Computed values

* silanol-terminated SiO₂ (α-cristobalite, (101) face) with 4.9 single ≡Si–OH sites per nm², C atom (in C6H13O3V; bonded to 3 H and C; C-C 1.49 Å; one of 2 alike) of the adsorbed product of the step O-VO(OiPr)2* + H → O-VO(OiPr)(OCMe2)* + H2 (earlier: VO(OiPr)3 binds at O-H and loses OiPr as iPrOH), coverage = 0.61/nm2: r2SCAN ΔSCF on r2SCAN+rVV10 geometries (remark: its lab check passed, but had no case like this; the product may have lower forms; less sure, as electrons probably drifted into a level that the hole pulls down) binding energy Eb of the carbon 1s level with respect to the vacuum level of the surface without adsorbates (calibrated to one measured line) 290.88 eV
* AlN(0001) with 3/4 ML of F (1 ML = one per top-layer Al atom), C atom (bonded to 3 H and Ga) of intact adsorbed GaMe3, coverage = 1.00/nm2: PBEsol ΔSCF on r2SCAN+rVV10 geometries (remark: its lab check passed, but had no case like this; the slab has an unscreened polarization field; the slab's own field lowers the top's lines by roughly 0.55 eV against the substrate's; at best metastable, as a reacted form is lower; a bond of the surface opens) binding energy Eb of the carbon 1s level with respect to the vacuum level of the surface without adsorbates (calibrated to one measured line) 289.66 eV
* bare β-Ga2O3(010), C atom (bonded to 3 H and C; C-C 1.49 Å) of intact adsorbed acetylacetone (enol), coverage 0.73 per nm²: HSE06 ΔSCF on r2SCAN+rVV10 geometries (remark: its lab check passed, but had no case like this; the surface is metastable, as it has a lower form; at best metastable, as a reacted form is lower; a bond of the surface opens) binding energy Eb of the carbon 1s level with respect to the vacuum level of the surface without adsorbates (calibrated to one measured line) 290.89 eV
* bare (100)-oriented germanium surface with asymmetric dimers in a primitive (2×2) pattern, C atom (bonded to 3 H and C; one of 3 alike) of intact adsorbed dicobalt hexacarbonyl tert-butylacetylene, coverage = 0.78/nm2: r2SCAN ΔSCF on r2SCAN+rVV10 geometries (remark: its lab check passed, but had no case like this; partly dissociated, with a bond stretched by over 18%) binding energy Eb of the carbon 1s level with respect to the vacuum level of the surface without adsorbates (calibrated to one measured line) 288.84 eV
* Mo(110)-(2×1) with 0.5 ML of O in threefold hollow sites, C atom (in C12H10Co2O6; bonded to O, C and 2 Co) of reacted dicobalt hexacarbonyl tert-butylacetylene (rearranged), coverage = 0.55/nm2: r2SCAN ΔSCF on r2SCAN+rVV10 geometries (remark: its lab check passed, but had no case like this; other products may be lower) C 1s binding energy (referenced to the Fermi level, calibrated to one measured line) 285.30 eV
* hydroxylated monoclinic ZrO2(-111), with 4.5 bridging OH per nm², C atom (bonded to 3 H and C; one of 6 alike) of intact adsorbed SiH2(NHtBu)2, coverage 0.75 per nm²: HSE06 ΔSCF on r2SCAN+rVV10 geometries (remark: its lab check passed, but had no case like this; a bond of the surface opens) binding energy Eb of the carbon 1s level with respect to the vacuum level of the surface without adsorbates (calibrated to one measured line) 289.35 eV
* pristine Cu₂O (111) facet, C atom (bonded to 2 O and C) of intact adsorbed acetic acid, coverage = 0.81/nm2: HSE06 ΔSCF on r2SCAN+rVV10 geometries (remark: its lab check passed, but had no case like this; another termination may be more stable; the surface is metastable, as it has a lower form; includes a rearrangement of the slab; less sure, as electrons probably drifted into a level that the hole pulls down) binding energy Eb of the carbon 1s level with respect to the vacuum level of the surface without adsorbates (calibrated to one measured line) 294.09 eV
* clean m-HfO₂(1̄11), C atom (in C4H10Ga; bonded to 3 H and C; 2.3 Å above the adsorbate-free surface's top heavy atom) of the adsorbed product of the step GaEt3 → GaEt2* + Et*, coverage = 0.76/nm2: PBEsol ΔSCF on r2SCAN+rVV10 geometries (remark: its lab check passed, but had no case like this; the product may have lower forms) binding energy Eb of the carbon 1s level with respect to the vacuum level of the surface without adsorbates (calibrated to one measured line) 289.98 eV
* pristine GaAs (110) facet, C atom (in C6H14N; bonded to 3 H and C; one of 4 alike) of the adsorbed product of the step SiH3(NiPr2) → SiH3* + NiPr2*, coverage = 0.74/nm2: HSE06 ΔSCF on r2SCAN+rVV10 geometries (remark: its lab check passed, but had no case like this; the product may have lower forms) binding energy Eb of the carbon 1s level with respect to the vacuum level of the surface without adsorbates (calibrated to one measured line) 288.95 eV
* bare Cu(111) slab, C atom (bonded to 3 H and C; one of 6 alike) of intact adsorbed 2,2,6,6-tetramethyl-3,5-heptanedione (enol), coverage = 0.67/nm2: r2SCAN ΔSCF on r2SCAN+rVV10 geometries (remark: its lab check passed, but had no case like this) C 1s binding energy (referenced to the Fermi level, calibrated to one measured line) 284.70 eV
* β-Si₃N₄(0001) surface with 6.0 NH₂ and 6.0 NH groups per nm², C atom (in a molecule with no bond to the surface; bonded to 4 C) of intact adsorbed tBuCOOH, coverage = 0.67/nm2: r2SCAN ΔSCF on r2SCAN+rVV10 geometries (remark: its lab check passed, but had no case like this) binding energy Eb of the carbon 1s level with respect to the vacuum level of the surface without adsorbates (calibrated to one measured line) 289.56 eV
* bare TiN(100), C atom (in C12H29N3Ta; bonded to N and 3 C) of the adsorbed product of the step Ta(NtBu)(NEt2)3 → Ta(NtBu)(NEt2)2* + NEt2*, coverage 0.86 per nm²: RPBE ΔSCF on r2SCAN+rVV10 geometries (remark: its lab check passed, but had no case like this; the product may have lower forms; the hole is probably overscreened in this small cell) C 1s binding energy (referenced to the Fermi level, calibrated to one measured line) 287.04 eV